First-principles data

S⁺ fragment ion production via e⁻ + CoS2 → CoS + S⁺ + 2e⁻ in the gas phase
functional: CCSD(T)//ωB97X-D3(BJ)
remark: not checked against measurements; a ground state's spin is unsure
thermochemical onset at 0 K: 12.70 eV

gaseous IrO(OH)⁻, doublet, anion of: hydroxooxoiridium
functional: ωB97X-D3(BJ)
zero-point energy: 0.399 eV

BPSG dielectric containing three boron and two phosphorus atoms per 14 silicon atoms (represented by Si28B6P4O75), one Kr atom, at one cell's bottleneck, in a ring of 7 Si, 1 B and 8 O atoms, centred 1.66 Å from the nearest atom of the undisturbed glass, closest contact Kr to B 2.58 Å
functional: r2SCAN on r2SCAN+rVV10 geometries
remark: not checked against measurements; the glass is a bond-switching model
overall permeation barrier along the optimal minimum-energy path (MEP) through the glass, referenced to the isolated gas species: 2.63 eV
diffusion barrier (highest point on the lowest-barrier path through the glass, relative to the lowest-energy site): 2.65 eV

monoclinic HfO2 (-111) surface after fluorination (18.3 × 10¹⁴ F atoms/cm²), surface F atom (bonded to Hf; 0.5 Å below the adsorbate-free surface's top heavy atom) beside intact adsorbed HCOOH, coverage 0.76 per nm²
functional: r2SCAN on r2SCAN+rVV10 geometries
remark: the surface is metastable, as it has a lower form; a bond of the surface opens
Q_Bader of F (ground state): -0.68 e
final-state partial charge on F from Bader analysis, including the charge of the core hole: 0.05 e